crystal, symmetry, method, average volume per atom [Å^3/atom]
BaPb2PdO4, I4/mmm, r²SCAN, 16.8